Formula	Case	Theory	Remark	Vertical level above valence band of amorphous ZrO2 (charge 0 to +1) [eV]	Relaxation energy after the vertical transition (charge 0 to +1) [eV]	Mass-weighted displacement ΔQ between the charge states (+1/0) [amu^½ Å]
interstitial H near the interface of amorphous ZrO2 on amorphous Al2O3	0.6 Å into the amorphous Al2O3 from interface 1, bonded to 1 O at charge +1, bonded to 1 Al + 1 Zr at charge -1	HSE06	one site in one model; a metastable level; the H stays a proton, with its electrons on the stack's own atoms; this method missed its lab check; includes rebonding	3.52	1.12	6.5